Calculated properties

crystal; space group; system; functional; magnetic moment on the Be atom [Bohr magnetons]; defect relaxation volume [Å^3]; closest Be-Ta contact [Å]
hexagonal Ta2AlC; No. 194; substitutional Be impurity at the C site; r2SCAN meta-GGA; 0; 5.0; 2.24